Simulation summary

(2×1)-reconstructed Si(100) surface with one Cl per dimer atom, of which 3.4 per nm² are then replaced with F, recoil ejection of F from the surface, T = 0 K, cell area A = 1.18 nm², outward recoil ⊥ surface, F bound to 1 surface Si, height −0.42 Å relative to the topmost atom by RPBE on r²SCAN geometries (remark: the same calculation in r2SCAN missed its lab check on differences between elements' cohesive energies) => single-point removal energy of neutral F with no geometry optimization 5.52 eV
rearranged form of bare monoclinic HfO2(001), recoil ejection of O from the surface, T = 0 K, cell area A = 1.06 nm², outward recoil ⊥ surface, outermost O bound to 2 substrate Hf atoms by RPBE on r²SCAN geometries (remark: not checked against measurements) => single-point removal energy of neutral O with no geometry optimization 9.10 eV
initially clean Mo(110) surface with Br at a coverage of 4.8 × 10¹⁴ cm⁻², recoil ejection of Br from the surface, T = 0 K, cell area A = 0.84 nm², outward recoil ⊥ surface, outermost Br bound to 3 substrate Mo atoms by RPBE on r²SCAN geometries (remark: the same calculation in r2SCAN missed its lab check on differences between elements' cohesive energies) => single-point removal energy of neutral Br with no geometry optimization 3.49 eV
initially bare TiN(100), then modified (N replaced by 3 Cl: 1.4 per nm²), recoil ejection of Cl from the surface, Cl knocked outward at 0° to the surface normal, starting 0.95 Å below the highest atom, 4 Cl-Ti bonds to the substrate, 0.71 nm² supercell at 0 K by RPBE on r²SCAN geometries (remark: not checked against measurements) => single-point removal energy of neutral Cl with no geometry optimization 4.07 eV
α-cristobalite SiO2(101) with 4.9 single silanols per nm², recoil ejection of Si(OH) from the surface, kick along the outward normal to the group Si(OH) as a whole, which has 3 Si-O bonds to the surface and whose Si lies 1.59 Å below the highest atom, 1.63 nm² cell at 0 K by r²SCAN+rVV10 on r²SCAN geometries (remark: not checked against measurements) => unrelaxed binding energy of Si(OH) (cost of removal as a neutral unit, all atoms fixed) 16.33 eV
H-passivated Si0.5Ge0.5(100)-2×1 (one H on every dimer atom) after an uptake of 0.8 HF/nm², recoil ejection of F from the surface, T = 0 K, cell area A = 1.22 nm², outward recoil ⊥ surface, F bound to 1 surface Si, height −0.76 Å relative to the topmost atom by HSE06 on r²SCAN geometries (remark: not checked against measurements) => single-point removal energy of neutral F with no geometry optimization 5.86 eV
initially clean Ru(0001) surface with H at a coverage of 5.3 × 10¹⁴ cm⁻², recoil ejection of H from the surface, T = 0 K, cell area A = 0.76 nm², outward recoil ⊥ surface, outermost H bound to 3 substrate Ru atoms by r²SCAN+rVV10 on r²SCAN geometries (remark: the same calculation in r2SCAN missed its lab check on differences between elements' cohesive energies) => single-point removal energy of neutral H with no geometry optimization 2.99 eV
initially clean Cu(110) surface with Cl at a coverage of 2.8 × 10¹⁴ cm⁻², recoil ejection of Cl from the surface, T = 0 K, cell area A = 0.72 nm², outward recoil ⊥ surface, outermost Cl bound to 2 substrate Cu atoms by r²SCAN+rVV10 on r²SCAN geometries (remark: the same calculation in r2SCAN missed its lab check on differences between elements' cohesive energies) => single-point removal energy of neutral Cl with no geometry optimization 3.88 eV
monolayer of MoS2, then modified (S replaced by O: 2.9 per nm²), recoil ejection of MoO from the surface, kick along the outward normal to the group MoO as a whole with ligands that it shared with its neighbours, which has 4 Mo-S, 1 Mo-O and 2 O-Mo bonds to the surface and whose Mo lies 1.66 Å below the highest atom, 1.40 nm² cell at 0 K by RPBE on r²SCAN geometries (remark: not checked against measurements) => unrelaxed binding energy of MoO (cost of removal as a neutral unit, all atoms fixed) 13.92 eV
rearranged amorphous Si3N4 with F and NH, recoil ejection of H from the surface, outermost H atom with 1 H-N bond to the surface, recoil along the outward surface normal, 1.16 nm² cell, 0 K by RPBE on r²SCAN geometries (remark: not checked against measurements; a learned potential made the glass) => single-point removal energy of neutral H with no geometry optimization 4.84 eV
initially bare W(110), then modified (added H: 4.7 per nm²), recoil ejection of H from the surface, kick along the outward normal to the H atom, which has 3 H-W bonds to the surface and is outermost, 0.85 nm² cell at 0 K by PBEsol on r²SCAN geometries (remark: the same calculation in r2SCAN missed its lab check on differences between elements' cohesive energies) => single-point removal energy of neutral H with no geometry optimization 3.24 eV
monolayer WS2, recoil ejection of S from the surface, kick 25° from the outward normal at a random open azimuth to the S atom, which has 3 S-W bonds to the surface and is outermost, 1.39 nm² cell at 0 K by HSE06 on r²SCAN geometries (remark: not checked against measurements) => single-point removal energy of neutral S with no geometry optimization 6.37 eV
Ge(111):Cl (1 Cl on each outermost Ge), recoil ejection of Cl from the surface, outermost Cl atom with 1 Cl-Ge bond to the surface, recoil along the outward surface normal, 1.25 nm² cell, 0 K by HSE06 on r²SCAN geometries (remark: the same calculation in r2SCAN missed its lab check on differences between elements' cohesive energies) => single-point removal energy of neutral Cl with no geometry optimization 3.46 eV
clean NbN(100) surface, recoil ejection of N from the surface, T = 0 K, cell area A = 0.78 nm², outward recoil ⊥ surface, outermost N bound to 5 substrate Nb atoms by r²SCAN+rVV10 on r²SCAN geometries (remark: not checked against measurements) => single-point removal energy of neutral N with no geometry optimization 7.31 eV
bare α-Al2O3(0001), recoil ejection of Al from the surface, Al knocked outward at 0° to the surface normal, starting 1.01 Å below the highest atom, 6 Al-O bonds to the substrate, 1.37 nm² supercell at 0 K by r2SCAN meta-GGA (remark: not checked against measurements) => single-point removal energy of neutral Al with no geometry optimization 16.85 eV
bare Re(0001), recoil ejection of Re from the surface, kick along the outward normal to the Re atom, which has 9 Re-Re bonds to the surface and is outermost, 0.79 nm² cell at 0 K by r²SCAN+rVV10 on r²SCAN geometries (remark: the same calculation in r2SCAN missed its lab check on differences between elements' cohesive energies) => single-point removal energy of neutral Re with no geometry optimization 10.85 eV